{"formula": "InGaZnO4", "sg": "P2/m", "case": "O_{i}–Sn_{In} complex, Ga and Zn ordered in rows, charge +1, on the In site with 6 O at 2.15 to 2.21 Å and the O site with 1 Ga at 1.94 Å and 3 In at 2.21 to 2.23 Å, atom: O with 1 O at 1.45 Å, 1 Sn at 2.06 Å and 1 In at 2.14 Å, bonded to the defect's own O", "xc": "PBEsol ΔSCF on r2SCAN geometries", "remark": "such values missed their lab check", "oxygen 1s core-electron binding energy minus its value at the same site in the defect-free lattice [eV]": 2.32, "O 1s XPS chemical shift vs. the mean of all oxygen sites in the defect-free crystal [eV]": 2.20}